DFT results

At the GLLB-SC level, Zn2HgCdTe4 (Cm) shows a CBM effective mass of 0.05 m₀.
According to mBJ, w-BN has a CBM effective mass of 0.44 m₀.
Experimentally, WO3 (P21/c) has an electron mass of 0.9 m_e (298 K, approximate value). At the rVV10 level, cubic WO3 (remark: doubtful) shows a CBM effective mass of 0.25 m₀.
According to GGA-PBE, Sn3PbBa2O9 (P4/mmm) (under 5 GPa pressure) has a CBM effective mass of 0.21 m₀.
At the GGA-PBEsol level, Cd3Mg3S5Se (P3m1) shows a CBM effective mass of 0.17 m₀.
According to SCAN, LaScSi2O7 (C2) (+2.4% biaxial strain in the (010) plane) has a CBM effective mass of 2.12 m₀.
According to PW91, Pb3CuO4 (Fmm2) (remark: doubtful) has a CBM effective mass of 0.78 m₀.
According to PBE+D3(BJ), Al8Te2Se3S3 (P3m1) has a CBM effective mass of 0.65 m₀.